DFT results

## HfZrO4 [Pc], C on O's site next to Sc on Hf's site, polar orthorhombic phase, Hf and Zr in alternate (001) planes, charge +2, at a 3-fold site of O, C1 symmetry
r²SCAN results
minimum C-O bond distance at the defect site: 1.362 angstrom
net spin magnetic moment: 1 μB

## HfO$_2$($\bar{1}$11) (monoclinic, clean surface), C atom (in C4H9O; bonded to O and 3 C) of reacted tBuOH (split into C4H9O (on Hf) and H (on O)), coverage 0.76 per nm²
r2SCAN+rVV10 results
remark: other products may be lower
d(C–O): 1.41 angstrom
C–C bond length: 1.53 angstrom
Δz above the uppermost heavy atom of the adsorbate-free surface: 1.9 angstrom